{"compound": "Cs2NiF6 (cesium hexafluoronickelate(IV))", "space_group": "Fm-3m", "system": "electron transport", "method": "HSE06+SOC", "remark": "The electrons are so heavy that they may hop rather than move in bands, which the calculation assumes", "Seebeck coefficient at 900 K (doping 1e+18 per cm³) [μV/K]": -832, "Seebeck coefficient at 900 K (doping 1e+19 per cm³) [μV/K]": -634, "Seebeck coefficient at 900 K (doping 1e+20 per cm³) [μV/K]": -435, "Seebeck coefficient at 900 K (doping 1e+21 per cm³) [μV/K]": -234}
{"compound": "CuGaMg2S4", "space_group": "I-42m", "system": "electron transport", "method": "r²SCAN+SOC", "Seebeck coefficient at 600 K (doping 1e+18 per cm³) [μV/K]": -408, "Seebeck coefficient at 600 K (doping 1e+19 per cm³) [μV/K]": -218, "Seebeck coefficient at 600 K (doping 1e+20 per cm³) [μV/K]": -81}